DFT results

With r2SCAN, we obtain for an O atom (bonded to 3 Ga; 3.00 Å from the defect) at an O vacancy (charge +2; the missing O was bonded to 3 Ga; nearest metals Ga at 1.5 Å, Ga at 2.0 Å, Ga at 2.8 Å, Ga at 3.0 Å and Ga at 3.4 Å) in amorphous Ga-Zn mixed oxide with a molar Ga-to-Zn ratio of 5:1 (remark: not checked against measurements; a learned potential made the glass; without the cell's charged background, about 0.2 eV higher per unit of positive charge; with the core hole its sign may differ) an initial-state contribution to the O 1s binding energy shift from the average over O atoms in the defect-free film of -0.33 eV and a ΔE_B(O 1s, initial state) with respect to the same site in the defect-free cell of -0.28 eV.

Calculations on an O atom (bonded to 2 Ga and 1 Zn; 3.18 Å from the defect) at an O vacancy holding one H (charge -1; as H on metal; the missing O was bonded to 1 Ga and 3 Zn; nearest metals Zn at 1.7 Å, Zn at 1.9 Å, Ga at 2.2 Å, Zn at 2.6 Å and Ga at 3.2 Å) in amorphous Ga-Zn mixed oxide with a molar Ga-to-Zn ratio of 1:1 with r2SCAN (remark: not checked against measurements; a learned potential made the glass; metals trap two of the electrons; without the cell's charged background, about 0.2 eV higher per unit of positive charge; with the core hole its sign may differ) yield an initial-state contribution to the O 1s binding energy shift from the average over O atoms in the defect-free film of -0.12 eV and a ΔE_B(O 1s, initial state) with respect to the same site in the defect-free cell of -0.36 eV.

With r2SCAN, we obtain for an O atom (bonded to 2 In and 1 Ga; 3.18 Å from the defect) at interstitial H (charge -1; as a hydroxyl; nearest metals Ga at 2.6 Å, Ga at 2.7 Å, In at 2.7 Å, In at 2.8 Å and In at 3.2 Å) in amorphous oxide with a metal composition of In:Ga:Zn = 3:1:1 (remark: not checked against measurements; a learned potential made the glass; metals trap two of the electrons, and in HSE06 such forms are almost never as stable as charge +1; without the cell's charged background, about 0.2 eV higher per unit of positive charge; with the core hole its sign may differ) an initial-state contribution to the O 1s binding energy shift from the average over O atoms in the defect-free film of -0.09 eV and a ΔE_B(O 1s, initial state) with respect to the same site in the defect-free cell of 0.03 eV.

Calculations on an O atom (of a hydroxyl; neighbours In at 2.24 Å (which has 6 O), In at 2.40 Å (6 O), In at 2.47 Å (6 O); H at 0.977 Å; 0.98 Å from the defect) at interstitial H (charge +1; as a hydroxyl; nearest metals In at 2.4 Å, In at 2.6 Å, In at 2.6 Å, In at 2.8 Å and In at 2.9 Å) in amorphous In-Ga mixed oxide with a molar In-to-Ga ratio of 3:1 with r2SCAN (remark: not checked against measurements; a learned potential made the glass; without the cell's charged background, about 0.2 eV higher per unit of positive charge; with the core hole its sign may differ) yield an initial-state contribution to the O 1s binding energy shift from the average over O atoms in the defect-free film of 0.71 eV and a ΔE_B(O 1s, initial state) with respect to the same site in the defect-free cell of 1.01 eV.

With r2SCAN, we obtain for an O atom (bonded to 2 In and 1 Zn; 2.28 Å from the defect) at an O vacancy holding one H (charge -1; as H on metal; the missing O was bonded to 2 In and 1 Ga; nearest metals In at 1.6 Å, Ga at 2.4 Å, In at 2.4 Å, Ga at 2.8 Å and Zn at 3.1 Å) in amorphous oxide with a metal composition of In:Ga:Zn = 2:3:1 (remark: not checked against measurements; a learned potential made the glass; metals trap two of the electrons, and in HSE06 such forms are almost never as stable as charge +1; without the cell's charged background, about 0.2 eV higher per unit of positive charge; with the core hole its sign may differ) an initial-state contribution to the O 1s binding energy shift from the average over O atoms in the defect-free film of 0.28 eV and a ΔE_B(O 1s, initial state) with respect to the same site in the defect-free cell of 0.65 eV.

Calculations on an O atom (bonded to 2 Ga and 1 Zn; 2.72 Å from the defect) at interstitial H (charge -1; as H on metal; nearest metals Ga at 1.5 Å, Ga at 2.5 Å, Ga at 2.8 Å, Ga at 3.0 Å and Ga at 3.1 Å) in amorphous Ga-Zn mixed oxide with a molar Ga-to-Zn ratio of 2:1 with r2SCAN (remark: not checked against measurements; a learned potential made the glass; usually not the lowest form at this charge; without the cell's charged background, about 0.2 eV higher per unit of positive charge; with the core hole its sign may differ) yield an initial-state contribution to the O 1s binding energy shift from the average over O atoms in the defect-free film of 0.10 eV and a ΔE_B(O 1s, initial state) with respect to the same site in the defect-free cell of 0.08 eV.

With r2SCAN, we obtain for an O atom (bonded to 3 Ga; 1.87 Å from the defect) at an O vacancy with one H 3.2 Å away (charge -1; as H on metal; the missing O was bonded to 3 Ga; the metals nearest to the vacant site are Ga at 1.6 Å, In at 1.8 Å, Ga at 2.1 Å, Ga at 3.1 Å and Ga at 3.4 Å) in amorphous In-Ga oxide (In:Ga = 1:5) (remark: not checked against measurements; a learned potential made the glass; metals trap two of the electrons, and in HSE06 such forms are almost never as stable as charge +1; without the cell's charged background, about 0.2 eV higher per unit of positive charge; with the core hole its sign may differ) an initial-state contribution to the O 1s binding energy shift from the average over O atoms in the defect-free film of -0.02 eV and a ΔE_B(O 1s, initial state) with respect to the same site in the defect-free cell of 0.20 eV.

With r2SCAN, we obtain for an O atom (bonded to 3 Ga; 3.81 Å from the defect) at interstitial H (charge +1; as a hydroxyl; nearest metals Ga at 2.4 Å, Ga at 2.4 Å, Ga at 2.5 Å, Ga at 2.5 Å and Ga at 2.6 Å) in amorphous Ga2O3 (remark: not checked against measurements; a learned potential made the glass; without the cell's charged background, about 0.2 eV higher per unit of positive charge; with the core hole its sign may differ) an initial-state contribution to the O 1s binding energy shift from the average over O atoms in the defect-free film of -0.11 eV and a ΔE_B(O 1s, initial state) with respect to the same site in the defect-free cell of 0.09 eV.